First-principles data

According to HISS, an O vacancy near the interface of amorphous HfO2 on amorphous SiO2 (model 2) (5.4 Å into the amorphous HfO2 from interface 1, total charge 0, reaction: among the atoms of the O vacancy + H2, a step that breaks Hf-H, Hf-H, Hf-H and Hf-O and forms Hf-H, Hf-H, Hf-O, Hf-H and Hf-O) (remark: one path at one site in one model; a more direct path may be much lower; not checked against measurements) has a saddle-point energy relative to the neutral site and H2 at infinite separation of -0.49 eV.
At the ωB97X-D3(BJ) level, the gas-phase reaction Al(CH3CH(CH3)O)(CH3)2 + SiF(OSiH3)3 → Al(CH3CH(CH3)O)(CH3)F + Si(CH3)(OSiH3)3 (second reactant: a molecular model of a fluoride; surface modeled: silica) shows a singlet TS entropy relative to isolated reactants (T = 298 K, p = 1 bar) of -252.6 J/(mol K) and a zero-point energy correction to the activation enthalpy from separated reactants (singlet pathway) of 9.2 kJ mol⁻¹.
At the RPBE//r2SCAN+rVV10 level, the etch step F2(g) → F (on a further Ge) + F (on the site's own Ge), with the surface's Ge-Ge and Ge-Ge (the named bond) parted, and Ge-H formed (the first reaction of F2 near the Ge-Ge back bond of (*Ge)3GeH) on Ge(111), with one H on each top Ge atom (1.25 nm² cell) (remark: not checked against measurements) shows a ΔE (separated reactants → product) of -3.83 eV.
According to r2SCAN (VASP), Ni on Al's site at the coherent twin boundary on (111) in Al3Sc (Pm-3m) (a mirror twin) (remark: not checked against measurements) has a segregation energy at the site closest to the fault plane (negative = bound) of -0.170 eV and a change in the fault energy per 1% of sites (of the Al sites, estimated for a dilute random solution) of 0.4 mJ/m².